DFT results

Compound & Case & Method & Remark & Result \\
\hline
In-Ga-Zn oxide (amorphous, 1:1:4 metal atomic ratio) & O atom (bonded to 1 In and 3 Zn; 2.98 Å from the defect) at an O vacancy (charge +2; the missing O was bonded to 4 Zn; nearest metals Zn at 2.0 Å, Zn at 2.1 Å, Zn at 2.2 Å, Zn at 2.8 Å and Zn at 3.3 Å) & LAK on r2SCAN geometries & such values missed their lab check; a learned potential made the glass & quadrupole coupling C_Q of ¹⁷O 2.63 MHz \\
In-Ga-Zn oxide (amorphous, 1:3:6 metal atomic ratio) & O atom (bonded to 1 Ga and 2 Zn; 3.05 Å from the defect) at an O vacancy (charge +2; the missing O was bonded to 1 Ga and 3 Zn; nearest metals Zn at 1.9 Å, Zn at 2.4 Å, Ga at 2.8 Å, Zn at 3.0 Å and Zn at 3.1 Å) & HSE06 on r2SCAN geometries & such values missed their lab check; a learned potential made the glass & quadrupole coupling C_Q of ¹⁷O 6.19 MHz \\
low-density a-InGaZnO$_4$ (ρ = 5.24 g/cm³) & O atom (bonded to 1 In and 2 Ga; 3.67 Å from the defect) at an O vacancy (charge 0; the missing O was bonded to 2 Ga and 1 Zn; nearest metals Zn at 1.4 Å, Ga at 1.7 Å, Ga at 2.8 Å, Ga at 3.6 Å and In at 3.7 Å) & HSE06 on r2SCAN geometries & such values missed their lab check; a learned potential made the glass & quadrupole coupling C_Q of ¹⁷O 4.77 MHz \\
In-Ga-Zn oxide (amorphous, 5:1:6 metal atomic ratio) & O atom (bonded to 1 In and 3 Zn at 1.97 to 2.18 Å), no defects, quench #2 & r2SCAN with semicore states & such values missed their lab check; a learned potential made the glass & quadrupole coupling C_Q of ¹⁷O 1.39 MHz \\
In-Ga-Zn oxide (amorphous, 1:2:1 metal atomic ratio) & O atom (bonded to 1 In and 2 Ga; 2.51 Å from the defect) at an O vacancy holding one H (charge +1; as H on metal; the missing O was bonded to 1 In, 1 Ga and 1 Zn; nearest metals Ga at 1.8 Å, In at 2.1 Å, Zn at 2.5 Å, Ga at 2.8 Å and Zn at 3.4 Å) & LAK on r2SCAN geometries & such values missed their lab check; a learned potential made the glass & quadrupole coupling C_Q of ¹⁷O 4.32 MHz \\
amorphous ternary oxide containing gallium and zinc in a mole ratio of 5 to 1 & O atom (bonded to 3 Ga; 2.17 Å from the defect) at an O vacancy holding one H (charge -1; as H on metal; the missing O was bonded to 3 Ga; nearest metals Ga at 1.5 Å, Ga at 1.7 Å, Ga at 2.1 Å, Ga at 3.2 Å and Ga at 3.4 Å) & HSE06 on r2SCAN geometries & such values missed their lab check; a learned potential made the glass; metals trap two of the electrons, and in HSE06 such forms are almost never as stable as charge +1 & quadrupole coupling C_Q of ¹⁷O 3.76 MHz \\
In-Ga-Zn oxide (amorphous, 2:1:2 metal atomic ratio) & O atom (bonded to 2 Ga and 1 Zn at 1.86 to 1.97 Å), no defects, quench #1 & r2SCAN with semicore states & such values missed their lab check; a learned potential made the glass & quadrupole coupling C_Q of ¹⁷O -2.61 MHz \\
In-Ga-Zn oxide (amorphous, 4:2:3 metal atomic ratio) & O atom (bonded to 2 In and 1 Ga at 1.91 to 2.16 Å), no defects, quench #4 & r²SCAN & such values missed their lab check; a learned potential made the glass & quadrupole coupling C_Q of ¹⁷O 3.86 MHz; field-gradient asymmetry η 0.37 \\